Simulation summary

| crystal | symmetry | system | theory | remark | result |
|---|---|---|---|---|---|
| 4H-carborundum | - | point defect Br_{C}, lattice site of multiplicity 2 and Wyckoff letter b, bonded to 4 Si, bond lengths averaging 1.88 Å | HSE06 | this charge state isn't settled | distance from the Br atom to its nearest neighbour, Si (charge -1) 2.28 Å; displacement of the Br atom from the lattice site (charge -1) 0.07 Å |
| alpha-Si3N4 | P31c | Br on N's site, on the 6c site with 3 Si neighbours at a mean 1.73 Å | DD-RSH-CAM | - | distance from the Br atom to its nearest neighbour, Si (charge +2) 2.23 Å; displacement of the Br atom from the lattice site (charge +2) 0.53 Å; distance from the Br atom to its nearest neighbour, Si (charge 0) 2.39 Å; displacement of the Br atom from the lattice site (charge 0) 1.88 Å; distance from the Br atom to its nearest neighbour, Si (charge -1) 2.41 Å; displacement of the Br atom from the lattice site (charge -1) 2.16 Å |
| elemental silicon (Si) | - | point defect Br_{Si} | HSE06 | - | distance from the Br atom to its nearest neighbour, Si (charge +2) 2.57 Å; displacement of the Br atom from the lattice site (charge +2) 0.11 Å; distance from the Br atom to its nearest neighbour, Si (charge +1) 2.57 Å; displacement of the Br atom from the lattice site (charge +1) 0.07 Å; distance from the Br atom to its nearest neighbour, Si (charge 0) 2.56 Å; displacement of the Br atom from the lattice site (charge 0) 0.50 Å |